| crystal | symmetry | case | functional | remark | result |
|---|---|---|---|---|---|
| Si | Fd-3m | Hf on an interstitial site at the Frank sessile partial dislocation of interstitial type, Burgers vector 1/3⟨111⟩, line along ⟨110⟩, fault plane (111), core structure: 5/7 ring, with every atom fourfold, one defect per 15.4 Å of line | r2SCAN | this method missed its lab check | defect–dislocation interaction energy at EF = Eg/2 above the VBM, attraction counted as positive, charge 0 at the core and +1 in bulk 1.81 eV; Eb to the dislocation (q = +1, Eb > 0 attractive) 1.62 eV; Eb to the dislocation (q = 0, Eb > 0 attractive) 2.05 eV |
| ZB InP | - | In-vacancy-assisted migration of In-site Y, path: the lowest for long-range travel, charge -3 | HSE06 | a rival form or path lies close; the same calculation in r2SCAN missed its lab check | lowest principal value of the elastic dipole difference, saddle point minus orientation-averaged ground state (positive = expansive) -6.4 eV; middle eigenvalue of ΔP = P_saddle − ⟨P_ground state⟩, with ⟨ ⟩ the average over orientations (positive for lattice expansion) 0.5 eV; highest principal value of the activation elastic dipole tensor (saddle point minus orientation-averaged ground state, positive for expansion) 3.3 eV |
| N solute at a Σ17 [001](410) symmetric tilt GB in fcc Cu | - | 0.79 nm² per solute atom | RPBE | the same calculation in r2SCAN missed its lab check | minimum segregation energy over all sites, relative to an interstitial site in bulk Cu (negative if bound) -0.84 eV |
| diamond-cubic Ge | - | Bi–C defect pair (Bi_{Ge}–C_{Ge}), at the measured lattice, charge -1, atom: Bi with 3 Ge at 2.71 to 2.73 Å and 1 C at 2.72 Å, part of the defect | PBEsol ΔSCF on r2SCAN geometries | such values missed their lab check, which had only other elements; one k-point can split like atoms by about 0.3 eV; the frozen core may make Bi's shifts too large; less sure, as charge may have moved towards the hole | Bi 4f XPS chemical shift vs. Bi on the Ge site (q = +1) -0.87 eV |
| amorphous In-Ga-Zn-O (In:Ga:Zn = 1:1:4) | - | 48 Zn atoms, defect-free, melt-quenched sample 6 | r2SCAN | such values missed their lab check; a learned potential made the glass | avg. ⁶⁷Zn QCC magnitude (C_Q, all sites) 19.1 MHz; mean absolute ⁶⁷Zn quadrupolar coupling constant C_Q over the 43 sites coordinated by 4 O atoms 19.2 MHz; mean absolute ⁶⁷Zn quadrupolar coupling constant C_Q over the 5 sites coordinated by 5 O atoms 17.9 MHz |
| protolytic elimination of HBr from TaBr3I2 + HI to form TaBr2I3 in the gas phase | - | - | r2SCAN-D4//ωB97X-D3(BJ) | the same calculation in ωB97M-V missed its lab check on transition metals' reaction enthalpies | ΔHr(T = 298 K) 12.7 kJ/mol |
| dissociation of adsorbed Si2Cl6 into SiCl2SiCl3* and Cl* on the Ni/Si-terminated (111) surface of NiSi at an EtCp precoverage of 1.9 nm⁻² | - | slab area 1.54 × 10⁻¹⁴ cm² per cell | rev-vdW-DF2 | this method missed its lab check on clean surfaces' barriers; the barrier may be too low, as DFT didn't follow the whole path | activation barrier relative to the adsorbed reactant 0.58 eV; Ea,app (from the gas-phase reactant) -0.02 eV |
| polar o-phase (Pca21) Hf0.5Zr0.5O2 (010) film with 6 layers of metal ions and vacuum on both sides | - | polar axis c, Hf and Zr in alternate planes, 2×1 cell, bare, doped with 2 La for Hf and 1 O vacancy per 53 Å² cell, dopants in the second cation layer | PBEsol on r2SCAN+rVV10 geometries | the same calculation in r2SCAN+rVV10 missed its lab check; includes a move of the O vacancy to the surface; the doped film is only metastable with the dopants in the middle | segregation energy relative to the film center (negative if favorable) 0.009 eV per La |
| the aqueous cleavage of the Ge-Si bond of Ge(SiH3)(OH)2-SiH3 (a cluster model of SiGe) by HF | - | 6 further explicit waters, etchant at 1 mol/L, associative path | LC-ωPBE-D3(BJ)/SMD//B3LYP-D4 | this method missed its lab check | Gibbs free energy change from the separated reactants to the product complex at 25 °C -3.5 kJ/mol |
| reaction Rh(hfac)(CO)2* → Rh(hfac)(CO)* + CO* on Rh(100) | - | hfac: hexafluoroacetylacetonate | RPBE//rev-vdW-DF2 | this method puts whole depositions too far uphill | ΔE_rxn (species adsorbed separately) -0.20 eV |
| the aqueous reaction H2O + Al(OH)2(NH2)(H2O) → NH3 + Al(OH)3(H2O) | - | undissociated molecules at 1 mol/L in pure water, no explicit solvent | ωB97M-V/C-PCM//B3LYP-D4 | checked against only a few measurements | ΔG at 25 °C 25.1 kJ/mol |
| amorphous Ga-Zn oxide (Ga:Zn = 2:1) | - | O atom (bonded to 2 Ga and 1 Zn; 2.75 Å from the defect) (the lower in coupling of 2 such) at an O vacancy (charge 0; the missing O was bonded to 3 Ga; nearest metals Ga at 1.4 Å, Ga at 1.6 Å, Ga at 2.0 Å, Zn at 3.4 Å and Ga at 3.5 Å) | LAK on r2SCAN geometries | such values missed their lab check; a learned potential made the glass | ¹⁷O quadrupole coupling constant (C_Q) 4.53 MHz |
| β-Si3N4(0001) with 6.0 NH2 and 6.0 NH per nm² | - | reaction N-SiH2Me* + NH3 → N-SiHMe(NH2)* + H2 (co-reactant's ligand exchange; following N-H* + SiH3Me → N-SiH2Me* + H2; the grafted Si is bonded to one NH of the surface), 1.50 nm² cell | HSE06-D3(BJ)//r2SCAN+rVV10 with a ωB97M-V cluster correction | not checked against measurements | energy of adsorption of the unreacted species (exothermic taken as negative) -0.29 eV; ΔE_rxn (separated reactants → separated products) -0.43 eV; E(adsorbed products before desorption) − E(separated reactants) -0.50 eV; volatile by-product desorption energy 0.06 eV |
| amorphous In-Ga-Zn-O (In:Ga:Zn = 3:2:1) | - | nearest metal to an H on metal at an O vacancy holding one H (charge +1) | HSE06 ΔSCF on r2SCAN geometries | not checked against measurements; a learned potential made the glass; some sites include a lasting rearrangement of the glass | Ga 2p ΔBE spread (1σ over the 13 selected sites that are Ga) 0.30 eV; In 3d ΔBE spread (1σ over the 10 selected sites that are In) 0.30 eV |
| the gas-phase dissociative electron attachment e⁻ + Sb(OH)(OiPr)2 → Sb(OH)(OiPr) + OiPr⁻ | - | - | ωB97M-V//ωB97X-D3(BJ) | not checked against measurements | thermochemical reaction threshold ΔE(0 K) 1.64 eV |
| α-cristobalite SiO2(101) with 4.9 single silanols per nm² | - | band of the antisymmetric deformation of CH3 bonded to two Al (2 modes per cell) at the reacting site after the step O-SiMe3* + Al2Me6 → O-Al2Me5* + SiMe4 (earlier: SiMe3(NMe2) binds at O-H and loses NMe2 as HNMe2), 1.6 nm² cell | rev-vdW-DF2 | such values missed their lab check in r2SCAN+rVV10; the product may have lower forms | harmonic vibrational frequency (intensity-weighted average) 1381 cm-1 |